[rev-vdW-DF2] *CH2 → *CH + *H over Mo(321) (remark: this method missed its lab check): energy barrier for the surface reaction from the adsorbed initial state = 0.33 eV
[rev-vdW-DF2] reaction Al(CH3CH(CH2)CH3)(Cp)* → Al(CH3CH(CH2)CH3)* + (Cp)* on Al-terminated Al3Ti(110) (remark: this method missed its lab check; the saddle has no imaginary mode on a rigid slab): energy barrier for the surface reaction from the adsorbed initial state = 0.22 eV
[r²SCAN+rVV10//rev-vdW-DF2] the reaction Rh(C2H5)F2* → Rh(C2H5)F* + F* on Al/Rh-terminated RhAl(110) (remark: the same calculation in rev-vdW-DF2 missed its lab check): energy barrier for the surface reaction from the adsorbed initial state = 0.56 eV
[RPBE//rev-vdW-DF2] the reaction CH3NH2* → CH2NH2* + H* on Ru(10-15): energy barrier for the surface reaction from the adsorbed initial state = 0.70 eV, Ea,app (from the gas-phase reactant) = -0.17 eV
[optB88-vdW//rev-vdW-DF2] the reaction CHCHCHC* → CHCHC* + CH* on Al/Sc-terminated Al3Sc(111) (remark: the same calculation in rev-vdW-DF2 missed its lab check; a much lower path may exist): energy barrier for the surface reaction from the adsorbed initial state = 1.37 eV
[r²SCAN+rVV10//rev-vdW-DF2] Ir(111): cyclo[CH2CH2CH2CH2CH2CH2CHCH]* → cyclo[CH2CH2CH2CHCH2CH2CHCH]* + H* (remark: the same calculation in rev-vdW-DF2 missed its lab check): energy barrier for the surface reaction from the adsorbed initial state = 0.80 eV, Ea,app (from the gas-phase reactant) = -1.23 eV
[rev-vdW-DF2] reaction Ir(Me-amd)(CO)* → Ir(CO)* + Me-amd* on Al/Ir-terminated IrAl(110), Me-amd: N,N'-dimethylacetamidinate (remark: this method missed its lab check): energy barrier for the surface reaction from the adsorbed initial state = 0.50 eV
[r²SCAN+rVV10//rev-vdW-DF2] reaction Ru(Me-amd)* → Ru* + Me-amd* on Ru/Si-terminated CsCl-type RuSi(110), Me-amd: N,N'-dimethylacetamidinate (remark: the same calculation in rev-vdW-DF2 missed its lab check): energy barrier for the surface reaction from the adsorbed initial state = 0.61 eV
[RPBE//rev-vdW-DF2] *CO2 → *CO + *O over Co(0001): energy barrier for the surface reaction from the adsorbed initial state = 0.81 eV, Ea,app (from the gas-phase reactant) = 0.88 eV
[RPBE//rev-vdW-DF2] *HCN → *CN + *H over Rh(111): energy barrier for the surface reaction from the adsorbed initial state = 0.86 eV, Ea,app (from the gas-phase reactant) = 0.07 eV
[rev-vdW-DF2] F atom transfer from adsorbed SiF2I to the Si-terminated C54-TiSi2(111) surface, leaving SiFI* (remark: this method missed its lab check): energy barrier for the surface reaction from the adsorbed initial state = 0.50 eV
[r²SCAN+rVV10//rev-vdW-DF2] reaction Ni(tmeda)Cl2* → Ni(CH3N(CH2)CH2CH2N(CH3)CH3)Cl2* + H* on Al/Ni-terminated NiAl(110) precovered with 6.1 Cl per nm², 1.64 nm² cell, tmeda: tetramethylethylenediamine (remark: the same calculation in rev-vdW-DF2 missed its lab check on clean surfaces' barriers; the search may have missed a lower arrangement of the layer; the barrier may be too low, as DFT didn't follow the whole path; may be bound too weakly, as this method favours another spin): energy barrier for the surface reaction from the adsorbed initial state = 1.24 eV, change in apparent activation energy relative to the clean surface, both measured from the gas phase = -0.10 eV
[rev-vdW-DF2] reaction AlH2(N(CH3)2)* → AlH(N(CH3)2)* + H* on Al-terminated γ-TiAl(110) (remark: this method missed its lab check; the saddle is mainly another motion than the bond's breaking): energy barrier for the surface reaction from the adsorbed initial state = 0.12 eV, Ea,app (from the gas-phase reactant) = -2.15 eV
[r²SCAN+rVV10//rev-vdW-DF2] SiF2I* → SiFI* + F* on the Si-terminated CoSi2(111) surface (remark: the same calculation in rev-vdW-DF2 missed its lab check): energy barrier for the surface reaction from the adsorbed initial state = 0.54 eV
[r²SCAN+rVV10//rev-vdW-DF2] Al/Co-terminated CoAl(110): Al(Me-amd)Cl2* -> AlCl2* + Me-amd*, Me-amd: N,N'-dimethylacetamidinate (remark: the same calculation in rev-vdW-DF2 missed its lab check; the slab's lower magnetic state isn't used): energy barrier for the surface reaction from the adsorbed initial state = 0.30 eV, Ea,app (from the gas-phase reactant) = -2.05 eV
[r²SCAN+rVV10//rev-vdW-DF2] the reaction CH3CHO* → CH3CO* + H* on Ni-terminated δ-Ni2Si(100) (axes b < a < c) (remark: the same calculation in rev-vdW-DF2 missed its lab check): energy barrier for the surface reaction from the adsorbed initial state = 0.05 eV, Ea,app (from the gas-phase reactant) = -1.04 eV
[optB88-vdW//rev-vdW-DF2] scission of surface-bound CF3C(O)2CHC(O)CF(O)O into surface-bound CF3C(O)2CHCO and OCFO on Cu(111) (remark: the same calculation in rev-vdW-DF2 missed its lab check): energy barrier for the surface reaction from the adsorbed initial state = 0.50 eV
[optB88-vdW//rev-vdW-DF2] the reaction CH2C* → CHC* + H* on Pt(111) (remark: the same calculation in rev-vdW-DF2 missed its lab check): energy barrier for the surface reaction from the adsorbed initial state = 1.55 eV
[r²SCAN+rVV10//rev-vdW-DF2] SiHI* → SiI* + H* on the Si-terminated Mo5Si3(110) surface (remark: the same calculation in rev-vdW-DF2 missed its lab check): energy barrier for the surface reaction from the adsorbed initial state = 0.44 eV
[r²SCAN+rVV10//rev-vdW-DF2] the reaction Mo(HI)(NH)I3* → Mo(NH)I3* + HI* on Mo/N-terminated β-Mo2N(001) (remark: the same calculation in rev-vdW-DF2 missed its lab check; the program warned about an electronic state; only an estimate, as no saddle converged): energy barrier for the surface reaction from the adsorbed initial state = 0.28 eV
[optB88-vdW//rev-vdW-DF2] transformation of surface-bound Hf(NH3)Cl4 into surface-bound Hf(HCl)(NH2)Cl3 on the hafnium/nitrogen-terminated (100) face of HfN (remark: the same calculation in rev-vdW-DF2 missed its lab check; the program warned about an electronic state): energy barrier for the surface reaction from the adsorbed initial state = 1.64 eV